Computed values

DFT-r2SCAN run on face-centered cubic Ni finished: density of states within about 0.2 eV of the Fermi level = 1.225 states/eV per atom, mean Fermi velocity = 3.560 10⁵ m/s, spin polarisation near the Fermi level = -76.96 %, largest spin moment on one atom = 0.793 μB [observed: ordered moment = 0.6 μB (fcc, for Ni, 0 K, neutron diffraction)]
DFT-PBEsol run on A15 Nb3Ge finished: formation energy = -0.32 eV/atom